compound & symmetry & theory & volume [Å³ per atom] \\
\hline
Sc$_3$AlO$_6$ & #148 & r2SCAN & 11.0 \\
Gd$_3$CuO$_6$ & #36 & r2SCAN & 13.8 \\